Calculated properties

According to r²SCAN with half a core hole, an O atom (of a hydroxyl; neighbours Ga at 2.02 Å (which has 5 O), In at 2.28 Å (6 O), In at 2.33 Å (5 O); H at 0.983 Å; 0.98 Å from the defect) at interstitial H (charge +1; as a hydroxyl; nearest metals In at 2.5 Å, In at 2.7 Å, In at 2.7 Å, Ga at 2.7 Å and Ga at 2.8 Å) in amorphous InGaZnO₄ (a-InGaZnO₄) (remark: such values missed their lab check; a learned potential made the glass) has a shift of the onset of the O K-edge absorption (relative to the same atom without the defect) of 1.97 eV and a shift of the centroid of the O K-edge absorption (relative to the same atom without the defect) of 1.47 eV.